DFT results

AgC2Rb (space group P4/mmm) by DFT-PBEsol -> total (electronic + ionic) dielectric constant 6.1